compound	space group	method	remark	mixing energy relative to Ge3Si11C2 and Sn3Si11C2 in the Cm structure [meV atom⁻¹]
monoclinic SnGe2Si11C2	Cm, no. 8	optB88-vdW	doubtful: it includes the strain energy of another functional's geometry	25.38